First-principles data

| crystal | symmetry | case | theory | result | measured |
|---|---|---|---|---|---|
| CrTiHfC | No. 99 | - | r²SCAN | density 8.47 g/cm³; energy above competing phases 101 meV/atom; cohesive energy 6.01 eV/atom; states at Fermi level 0.34 per eV per atom | - |
| Ta2IrO7 | No. 62 | - | r2SCAN+rVV10 | density 9.60 g/cm³; energy above competing phases 57 meV/atom; cohesive energy 6.85 eV/atom; states at Fermi level 0.07 per eV per atom | - |
| VMgO2 | No. 166 | - | r2SCAN+U | density 4.61 g/cm³; energy above competing phases -1 meV/atom | - |
| La2Ru2RhGe | C2/m | - | r²SCAN | density 9.59 g/cm³; cohesive energy 5.52 eV/atom; states at Fermi level 0.584 per eV per atom | - |
| PtNi3Fe4Si16 | No. 123 | - | r²SCAN | density 5.52 g/cm³; cohesive energy 5.00 eV/atom; states at Fermi level 0.326 per eV per atom | - |
| GeTcS3 | No. 14 | - | vdW-DF-cx | density 4.79 g/cm³; energy above competing phases 66 meV/atom | - |
| AsTeF | No. 2 | - | r2SCAN+rVV10 | density 5.15 g/cm³; energy above competing phases 16 meV/atom; cohesive energy 3.16 eV/atom | - |
| In6Nb3Si | No. 113 | - | r²SCAN | density 7.57 g/cm³; energy above competing phases 126 meV/atom; cohesive energy 3.97 eV/atom; states at Fermi level 0.55 per eV per atom | - |
| zinc aluminum selenide (ZnAl2Se4) | No. 112 | - | r²SCAN | density 3.67 g/cm³; energy above competing phases 95 meV/atom; cohesive energy 3.58 eV/atom | ZnAl2Se4 (chalcopyrite type, I-4): density 4.37 g/cm³ |
| RhMnBiSe4 | No. 160 | - | r2SCAN+rVV10 | density 7.27 g/cm³; energy above competing phases 112 meV/atom; cohesive energy 3.74 eV/atom | - |
| ZnAg3O2 | No. 194 | - | r²SCAN | density 8.89 g/cm³; energy above competing phases 146 meV/atom; cohesive energy 3.11 eV/atom; states at Fermi level 0.36 per eV per atom | - |
| YMoSe3 | P21/c | no spin | r2SCAN+rVV10 | density 6.79 g/cm³; cohesive energy 4.97 eV/atom | - |
| ScBi2LaO6 | No. 2 | - | r2SCAN+rVV10 | density 7.37 g/cm³; energy above competing phases 27 meV/atom; cohesive energy 5.66 eV/atom | - |
| VRu3 | Pm-3m | - | r²SCAN | density 10.93 g/cm³; energy above competing phases 104 meV/atom; cohesive energy 5.98 eV/atom; states at Fermi level 1.08 per eV per atom | - |
| RuFeSi | No. 63 | - | r²SCAN | density 8.23 g/cm³; energy above competing phases 103 meV/atom; cohesive energy 5.56 eV/atom; states at Fermi level 0.59 per eV per atom | - |
| dysprosium orthochromite (DyCrO3) | No. 161 | - | r2SCAN+U | density 7.89 g/cm³; energy above competing phases 58 meV/atom | DyCrO3 (Pnma): density 7850 kg/m³ |